Computed values

crystal & symmetry & case & theory & remark & result \\
\hline
Au2Zn2In & P4/mbm & neutral In vacancy, 30-atom cell, from the pure elements & PET-OMAD-S (machine-learned potential) & - & E_f 0.49 eV \\
tetragonal BiZnTi(100) surface & I4/mmm & 12.5 Å film & HSE06 & doubtful: it includes the strain energy of another functional's geometry & E_surf 1.14 J m-2 \\